First-principles data

Task: estimate the DFT-PBE result for monoclinic GaAl2InO6 (space group No. 6) (remark: doubtful).
Answer: directional harmonic mean hole mass ⟨1/m_h*⟩⁻¹ 2.093 m_0

Task: estimate the DFT-PBEsol result for YAlSc4In2N8 (space group C2/m).
Answer: directional harmonic mean hole mass ⟨1/m_h*⟩⁻¹ 0.479 m_0 and mixing energy relative to YSc2InN4 and AlSc2InN4 in the P2/m structure 28.23 meV atom⁻¹

Task: estimate the GFN1-xTB (tight binding) result for SnSi5Ge6 (space group Pm) (remark: doubtful: the gap is so narrow that the bands may be inverted).
Answer: directional harmonic mean hole mass ⟨1/m_h*⟩⁻¹ 0.159 m_0

Task: estimate the PBE+D3(BJ) result for an ultrathin sheet of rhombohedral BiSbSeTe2 (space group No. 160) (3 layers) (remark: doubtful: the gap is so narrow that the bands may be inverted).
Answer: directional harmonic mean hole mass ⟨1/m_h*⟩⁻¹ 1.355 m_0

Task: estimate the DFT-PBE result for monoclinic Cd2HgZn2Te5 (space group No. 8).
Answer: directional harmonic mean hole mass ⟨1/m_h*⟩⁻¹ 0.097 m_0 and mixing energy relative to Cd3Zn2Te5 and Hg3Zn2Te5 in the Imm2 structure 0.960 meV atom⁻¹

Task: estimate the DFT (LDA) result for monoclinic ZnCdSe2O6 (space group No. 14) (remark: doubtful).
Answer: directional harmonic mean hole mass ⟨1/m_h*⟩⁻¹ 1.568 m_0

Task: estimate the r²SCAN+D3(BJ) result for an ultrathin sheet of monoclinic ordered SnS1.5Se0.5 (space group No. 8) (4 layers) (remark: doubtful).
Answer: directional harmonic mean hole mass ⟨1/m_h*⟩⁻¹ 0.480 m_0

Q: What does DFT-r2SCAN give for orthorhombic Mg2CdSe2S (space group No. 36)?
A: The directional harmonic mean hole mass ⟨1/m_h*⟩⁻¹ is 0.582 m_0 and the mixing energy relative to Cd3Se2S and Mg3Se2S in the Cmc21 structure is 7.238 meV atom⁻¹.

Task: estimate the TASK result for monoclinic Cd2Mg5Hg3S8TeSe (space group No. 6).
Answer: directional harmonic mean hole mass ⟨1/m_h*⟩⁻¹ 0.476 m_0

Q: What does PBE+D3 give for monoclinic MgZnGe2O6 (space group No. 15) (remark: doubtful)?
A: The directional harmonic mean hole mass ⟨1/m_h*⟩⁻¹ is 2.547 m_0.

Task: estimate the PBE+D3(BJ) result for Bi3SbSe2STe3 (space group Cm).
Answer: directional harmonic mean hole mass ⟨1/m_h*⟩⁻¹ 0.131 m_0 and mixing energy relative to Bi3SbS3Te3 and Bi3SbSe3Te3 in the Cm structure 2.612 meV atom⁻¹

Task: estimate the DFT-PBE result for monoclinic Sc5InN6 (space group No. 12).
Answer: directional harmonic mean hole mass ⟨1/m_h*⟩⁻¹ 0.476 m_0